HLE17 run on ZrCuIn intermetallic (space group F-43m) finished: D(E) averaged from about 0.4 eV below to about 0.4 eV above E_F = 0.304 states/eV per atom